Calculated properties

Crystal; Space group; Case; experimental value; Method; Remark; Conduction-band effective mass [m_0]
rhombohedral Cd4 Hg1 S5; No. 160; -; -; DFT-r2SCAN; -; 0.12
tetragonal Al4 As3 O16 P1; No. 82; -; -; DFT-PBE; -; 0.64
monoclinic Pt1 S2 Se2 Zr1; No. 6; -; -; DFT-PBE; doubtful; 0.56
monoclinic Hf2 S1 Se3; No. 6; -; -; r²SCAN+D3(BJ); -; 0.50
tetragonal Al1 N2 Sc1; No. 115; -; -; DFT (LDA); -; 0.62
orthorhombic Br2 Cl3 Cs1 I1 Pb2 Rb1; No. 25; -; -; DFT-r2SCAN; -; 0.25
β-gallium(II) sulfide; No. 194; free-standing 2D crystal, 4-layer-thick film; -; r²SCAN+D3(BJ); -; 0.51
monoclinic As1 Ga1 In2 P2; No. 9; -; -; DFT-r2SCAN; -; 0.08
2H-MoTe2; P63/mmc; -; -; vdW-DF-cx; -; 0.51
monoclinic Pb1 S2 Sn1; No. 11; free-standing 2D crystal, 3-layer-thick film; -; rev-vdW-DF2; doubtful: the cells may differ in a second way, such as a distortion that only some of them made, so their differences needn't come from the stated change; 0.24
monoclinic Ag1 P2 Sb1 Se6; No. 5; free-standing 2D crystal, 2-layer-thick film; -; DFT (LDA); doubtful; 0.18
triclinic F12 Mn1 Sb2; No. 2; free-standing 2D crystal, 2-layer-thick film; -; rVV10; -; 0.77
tetragonal Cd1 F4 Mg1; No. 123; -; -; DFT-PBEsol; -; 0.44
Hf2TiS6; C2/m; -; -; DFT-PBE; doubtful; 0.71
monoclinic N2 O1 Si1 Ti1; No. 8; -; -; DFT-PBEsol; -; 1.67
orthorhombic Ge1 O16 Si6 Sn1; No. 71; -; -; DFT-PBEsol; -; 0.39
orthorhombic O8 Si1 Ti3; No. 71; -; -; DFT-r2SCAN; doubtful; 1.32
monoclinic Cd2 Hg3 Mg1 S6; No. 8; -; -; DFT-PBEsol; -; 0.05
trigonal Mg1 S2 Se1 Zn2; No. 156; -; -; GLLB-SC; -; 0.20
trigonal Ga2 S1 Se1; No. 156; free-standing 2D crystal, 1 monolayer; -; GLLB-SC; -; 0.51
monoclinic Ag1 Ge1 Na1 S3; No. 4; -; -; DFT-r2SCAN; -; 0.32
trigonal Cd1 Mg2 O4 Zn1; No. 156; -; -; DFT-PBE; -; 0.25
low quartz (silica); -; -; SiO2 (amorphous): electron mass = 0.5 m_e (film, tunnelling effective mass, thermally grown thin oxide, Fowler-Nordheim tunnelling); DFT (LDA); -; 0.50
triclinic Ge2 O8 Si1 Sn1; No. 2; -; -; DFT-r2SCAN; -; 0.21